First-principles data

Calculations on the reaction cyclo[C(CH3)(NCH3)N(CH3)SiH2]* → cyclo[C(CH3)(NCH3)N(CH3)SiH]* + H* on Ni/Si-terminated NiSi(010) (axes b < a < c) with r²SCAN+rVV10//rev-vdW-DF2 (remark: the same calculation in rev-vdW-DF2 missed its lab check; a bond is so stretched that an adsorbate may be little more than its pieces; no saddle, as the path falls straight to the products; the top lies below the separated reactants or products) yield a maximum energy along the proposed reaction path, relative to the adsorbed reactant of -0.06 eV. With rev-vdW-DF2, we obtain for the reaction Rh(acac)(cod)* → Rh(cod)* + acac* on Rh(211) precovered with 7.3 CO per nm² (1.78 nm² cell, acac: acetylacetonate, cod: 1,5-cyclooctadiene) (remark: this method missed its lab check on clean surfaces' barriers; no saddle, and the path may rise further) a maximum energy along the proposed reaction path, relative to the adsorbed reactant of 0.55 eV and a top of the proposed energy profile, with the gas-phase reactant as the zero of energy of -1.48 eV. Calculations on the reaction SiH2I2* → SiHI2* + H* on Si-terminated TaSi2(10-12) precovered with 3.9 N(CH3)2 per nm² (1.53 nm² cell) with optB88-vdW//rev-vdW-DF2 (remark: the same calculation in rev-vdW-DF2 missed its lab check on clean surfaces' barriers; an adsorbed state may be short-lived; it may split as it lands; the layer rearranges into a higher form than its reference, and a lower one may exist; the barrier may be far too high, as the top wasn't joined to the reactant; no saddle, as the path falls straight to the products) yield a maximum energy along the proposed reaction path, relative to the adsorbed reactant of 0.79 eV. Calculations on the decomposition of the PF adsorbate to F and P adatoms on aluminum-terminated NiAl(100) with RPBE//rev-vdW-DF2 (remark: no saddle, as the path falls straight to the products) yield a maximum energy along the proposed reaction path, relative to the adsorbed reactant of 0.32 eV. Calculations on the reaction Ru(dmbd)(CO)2* → Ru(dmbd)(CO)* + CO* on Ru(10-15) (dmbd: 2,3-dimethylbutadiene) with r²SCAN+rVV10//rev-vdW-DF2 (remark: the same calculation in rev-vdW-DF2 missed its lab check; a bond is so stretched that an adsorbate may be little more than its pieces; the path may not begin at the reactant's pose; no saddle, as the path falls straight to the products) yield a maximum energy along the proposed reaction path, relative to the adsorbed reactant of 0.04 eV.